First-principles data

According to GGA-PBEsol, orthorhombic Al1 Pd1 Pt2 Ti3 Zn2 (Amm2) has a density of states N(E) averaged over approximately E$_{F}$ ± 0.4 eV of 0.642 states/eV per atom.